DFT results

formula	symmetry	functional	mixing enthalpy with respect to Cmcm Cs₂AgAs and Cmcm K₂AgAs [meV atom⁻¹]
orthorhombic cesium potassium silver arsenide (CsKAgAs)	Ama2, orthorhombic	r2SCAN+SOC	25.63